Calculations on LiPt3B (space group P-62m) (r2SCAN structure) with r2SCAN yield a ⟨vF⟩ of 7.19 ×10⁵ m/s.